{"compound": "SnGe4S4Se", "space_group": "Cm", "system": "neutral S vacancy (site 4 of 4), 30-atom cell, from the pure elements", "method": "OFR2", "remark": "doubtful: it includes the strain energy of another functional's geometry", "defect formation enthalpy ΔHf [eV]": 1.9}
{"compound": "Ga4 Ir5 Ru1", "space_group": "P4/mmm", "method": "DFT (PBEsol)", "remark": "without LO-TO splitting", "highest Γ-point phonon frequency [cm-1]": 242}
{"compound": "Cr1 Nb1 S5", "space_group": "P2_1/m", "system": "nanosheet, 2-layer", "method": "DFT (PBEsol)", "work function φ [eV]": 5.0}
{"compound": "SrS", "system": "(001) film, about 15 Å thick, with Pb for the outermost Sr", "method": "HSEsol", "ionisation energy [eV]": 5.0}
{"compound": "Cu4 Ru1 Ta1", "space_group": "F-43m", "method": "HSE03", "theoretical bandgap [eV]": 0.0}
{"compound": "Ta2Ni4AlGe5", "space_group": "I4/mmm", "method": "HSEsol", "remark": "doubtful: the cell and its end members may not have kept one structure", "TaNi2Al3–TaNi2Ge3 mixing energy (P4/mmm endmembers as reference) [meV atom⁻¹]": -38.06}
{"compound": "Ca2 Rh1 Zn3", "system": "(10-10)-oriented film, ≈9-Å-thick layer with the outermost Ca substituted by Sr, indices in the ordered crystal's lattice basis", "method": "DFT (PBEsol)", "work function φ [eV]": 2.3}
{"compound": "Al7 Ca3 Cu2", "space_group": "C2/m", "method": "r2SCAN meta-GGA", "volume [A^3/atom]": 19}
{"compound": "As1 Ga5 N4", "space_group": "R3m", "system": "substitutional C on the N site (C_N) (site 2 of 4), sublattice concentration 1/16", "method": "DFT (PBEsol)", "average DOS within approximately ±0.4 eV of the Fermi level [states/eV per atom]": 0.094}
{"compound": "HfZrW2Ag2", "space_group": "Imma", "method": "PET-OMat-S (machine-learned potential)", "VRH shear modulus G [GPa]": 54.43, "Hill Young's modulus EH [GPa]": 145.4, "ω_max(Γ) of the simulation cell [cm-1]": 207.7, "HfWAg–ZrWAg mixing energy (P4/nmm endmembers as reference) [meV atom⁻¹]": 3.436, "Poisson's ratio (Hill)": 0.336, "longitudinal sound velocity vl (polycrystalline) [km s⁻¹]": 4.134}
{"compound": "Co6AlAgCu6", "space_group": "Pm", "method": "MACE-MPA-0 (machine-learned potential)", "formation energy per atom [eV/atom]": 0.1}
{"compound": "Mg5RhAg", "space_group": "P4/mmm", "system": "neutral Mg vacancy (11-fold site), 28-atom cell, from the pure elements", "method": "HSE06 hybrid DFT", "remark": "doubtful: it includes the strain energy of another functional's geometry", "defect formation enthalpy ΔHf [eV]": 0.5}
{"compound": "Mg3WO6", "space_group": "P21/c", "system": "(010) surface, 10.6 Å film", "method": "LAK", "E_vac − E_CBM [eV]": 2.7}
{"compound": "Mg1 O10 V4", "space_group": "P-1", "system": "substitutional W on the vanadium site (W_V) (4-fold site), sublattice concentration 1/8", "method": "r2SCAN meta-GGA", "M_tot per cell [μB]": 5, "largest atomic spin magnetic moment [μB]": 1.165}
{"compound": "Ag2 Al3 La2", "space_group": "C2/m", "system": "substitutional Ni on the Al site (Ni_Al) (5-fold site), sublattice concentration 1/12", "method": "DFT-LDA", "average DOS within approximately ±0.4 eV of the Fermi level [states/eV per atom]": 0.633}
{"compound": "As2 S2 Se1", "system": "substitutional Zn on the As site (Zn_As) (site 2 of 2) in a sheet, sublattice concentration 1/8", "method": "WC", "remark": "doubtful", "E_vac − E_CBM [eV]": 5.4}